First-principles data

cubic AlAs, substitutional Mn on the Al site (Mn_Al), lowest formation energy configuration for each q by HSE (remark: not checked against measurements) -> defect level E(0/-1) − E_v, hydrostatic strain with ΔV/V₀ = -1.5% 0.366 eV, defect level E(0/-1) − E_v, hydrostatic strain with ΔV/V₀ = +1.5% 0.344 eV, charge transition level ε(0/-1) relative to the VBM at -2% biaxial strain in the (001) plane, most favorable defect orientation 0.375 eV, charge transition level ε(0/-1) relative to the VBM at +2% biaxial strain in the (001) plane, most favorable defect orientation 0.320 eV, (0/-1) charge transition level above the VBM at -1% strain under uniaxial stress along [110], most favorable defect orientation 0.350 eV, (0/-1) charge transition level above the VBM at +1% strain under uniaxial stress along [110], most favorable defect orientation 0.343 eV